Simulation summary

Calculations on the (11-20) surface of RbCd4As3 (R-3m) (8.9 Å film) with DFT-PBEsol yield a γ_surf of 0.41 J/m².

Calculations on a ScYN2(010) slab (C2/m, no. 12) (6.6 Å thick) with DFT-PBEsol yield a γ_surf of 2.26 J/m².

Calculations on the (100) surface of RuIrCo (Imm2) (5.4 Å film) with DFT-PBE yield a γ_surf of 2.77 J/m².

Calculations on the (0001) surface of α-quartz SiO2 (P3221) (5.4 Å film) with non-SCC DFTB (tight binding) yield a γ_surf of 1.60 J/m². As measured, SiO2 (quartz, P3121) has a mean surface energy of 0.78 J/m² (powder).

With DFT-PBEsol, we obtain for the (100) surface of Hg3S2Se (I-4m2) (8.4 Å film) a γ_surf of 0.20 J/m².

Calculations on the (11-20) surface of AgCuAl2 (R3m) (4.3 Å film) with DFT-PBE yield a γ_surf of 1.02 J/m².

With PET-OMAD-S (machine-learned potential), we obtain for a SnCdPt2(11-20) slab (P-6m2, no. 187) (6.2 Å thick) a γ_surf of 1.13 J/m².

With revPBE, we obtain for the (100) surface of ZnTeO4 (Pnma) (4.9 Å film) (remark: doubtful: it includes the strain energy of another functional's geometry) a γ_surf of 1.14 J/m².

With SevenNet-0 (machine-learned potential), we obtain for the (111) surface of Mo3Ni (Pm-3m) (4.4 Å film) a γ_surf of 2.04 J/m².

With DFT-PBE, we obtain for a VTaN2(11-20) slab (P-6m2, no. 187) (8.6 Å thick) a γ_surf of 2.92 J/m².

With DFT (LDA), we obtain for the (11-20) surface of Ga3AlAs4 (P3m1) (6.0 Å film) (remark: doubtful: it includes the strain energy of another functional's geometry) a γ_surf of 0.81 J/m².

With PET-OMat-S (machine-learned potential), we obtain for a HfSiO4(110) slab (I41/amd, no. 141) (6.9 Å thick) a γ_surf of 1.22 J/m².

With DFT-PBE, we obtain for a Hg2K(110) slab (Imma, no. 74) (4.5 Å thick) a γ_surf of 0.22 J/m².

Calculations on the (110) surface of zinc-blende GaAs (F-43m) (16.3 Å film) with SevenNet-l3i5 (machine-learned potential) yield a γ_surf of 0.54 J/m². Experimentally, the (110) surface of GaAs (F-43m) has a surface energy of 0.86 J/m² (zinc-blende, (110) face).

With DFT-PBE, we obtain for a MoW2(010) slab (Fmmm, no. 69) (11.1 Å thick) (remark: doubtful: it includes the strain energy of another functional's geometry) a γ_surf of 3.12 J/m².

Calculations on a Mn(001) slab (P4132, no. 213) (4.4 Å thick) with DFT-PBE (remark: doubtful: it includes the strain energy of another functional's geometry) yield a γ_surf of 3.29 J/m².

Calculations on a Si2CGe(11-20) slab (R3m, no. 160) (8.4 Å thick) with PET-OMAD-S (machine-learned potential) (remark: doubtful: the cells may differ in a second way, such as a distortion that only some of them made, so their differences needn't come from the stated change) yield a γ_surf of 0.65 J/m².

Calculations on a W3VSi8(010) slab (Immm, no. 71) (7.9 Å thick) with SevenNet-0 (machine-learned potential) yield a γ_surf of 1.16 J/m².

Calculations on an ordered Hg0.25Mg0.75S0.75Se0.25(11-20) slab (P3m1, no. 156) (6.2 Å thick) with WC (remark: doubtful: it includes the strain energy of another functional's geometry) yield a γ_surf of 0.56 J/m².

With SevenNet-0 (machine-learned potential), we obtain for a Fe6HfGe6(10-11) slab (P6/mmm, no. 191) (7.5 Å thick) (remark: not the ground state) a γ_surf of 1.15 J/m².

With DFT-r2SCAN, we obtain for a TcAgO4(001) slab (I41/a, no. 88) (11.1 Å thick) (remark: doubtful: it includes the strain energy of another functional's geometry) a γ_surf of 0.19 J/m².

Calculations on an ordered Hf0.5Ti0.5C(11-20) slab (R-3m, no. 166) (9.6 Å thick) with MACE-MPA-0 (machine-learned potential) yield a γ_surf of 3.21 J/m².

Calculations on an epsilon-Ti2N(001) slab (6.0 Å thick) with DFT (LDA) yield a γ_surf of 3.24 J/m².

Calculations on an AlFeCo2(110) slab (Fm-3m, no. 225) (8.0 Å thick) with PET-OMat-S (machine-learned potential) yield a γ_surf of 2.30 J/m².

Calculations on the (001) surface of rock-salt RbF (Fm-3m) (17.2 Å film) with DFT-PBE yield a γ_surf of 0.15 J/m².

Calculations on an Al2CuRh(110) slab (P4/mmm, no. 123) (8.4 Å thick) with DFT-PBEsol yield a γ_surf of 1.57 J/m².

Calculations on the (110) surface of GeSiO4 (C2221) (15.2 Å film) with DFT (LDA) (remark: doubtful: it includes the strain energy of another functional's geometry) yield a γ_surf of 0.92 J/m².

With DFT (LDA), we obtain for an ordered Mg0.8Zn0.2O(010) slab (Immm, no. 71) (4.2 Å thick) (remark: doubtful: it includes the strain energy of another functional's geometry) a γ_surf of 1.20 J/m².

Calculations on an ordered In0.8Ga0.2P0.2As0.8(010) slab (Imm2, no. 44) (8.4 Å thick) with DFT-PBEsol yield a γ_surf of 0.58 J/m².

With PBE+D3(BJ), we obtain for an InLiTe2(11-20) slab (P3m1, no. 156) (4.6 Å thick) (remark: doubtful: it includes the strain energy of another functional's geometry) a γ_surf of 0.34 J/m².

With DFT-PBE, we obtain for a ZnSiN2(11-20) slab (R3m, no. 160) (9.2 Å thick) a γ_surf of 0.92 J/m².

Calculations on the (0001) surface of Pd3Zn (P63/mmc) (4.5 Å film) with DFT-PBE yield a γ_surf of 1.24 J/m².